Simulation summary

gaseous ZrCl3(dmp), name: trichloro(3-dimethylaminopropyl)zirconium; G0W0@ωB97X-D3(BJ)//ωB97X-D3(BJ) (remark: not checked against measurements); binding energy of occupied level 19 (counted from the highest, with levels of like energy grouped) 22.6 eV; binding energy of occupied level 20 (counted from the highest, with levels of like energy grouped) 23.7 eV; binding energy of occupied level 21 (counted from the highest, with levels of like energy grouped) 23.9 eV; binding energy of occupied level 22 (counted from the highest, with levels of like energy grouped) 24.1 eV; binding energy of occupied level 23 (counted from the highest, with levels of like energy grouped) 25.1 eV; binding energy of occupied level 24 (counted from the highest, with levels of like energy grouped) 29.8 eV
aqueous conversion of [Mg(C6H4O2)(OH)(H2O)2]⁻ (trigonal bipyramidal, singlet, ligand bound by 2 phenolic O) to [Mg(C6H4O2)(OH)(H2O)]⁻ (tetrahedral, singlet, ligand bound by 2 phenolic O), balanced by liquid water; ligand, in any protonation state: catecholate; r²SCAN-D4/SMD//B3LYP-D4 with no outer waters (remark: not checked against measurements); standard Gibbs energy change at 25 °C 7.7 kJ/mol